Calculated properties

| crystal | space group | theory | incompressibility [GPa] |
|---|---|---|---|
| LiSbZr | P4/nmm | r²SCAN+rVV10 | 76 |
| Ni4FeS4 | P4mm | r²SCAN | 70 |
| F$_{40}$In$_{8}$Mg$_{7}$Re | P$\bar{1}$ | r²SCAN | 81 |
| BIr$_{6}$Zr$_{2}$ | Fm$\bar{3}$m | r²SCAN | 291 |